Calculated properties

(110)-oriented zinc-blende Si0.5Ge0.5 surface (space group F-43m, No. 216), 7.9 Å thick hydrogen-passivated film / HSEsol / CBM depth below vacuum 3.17 eV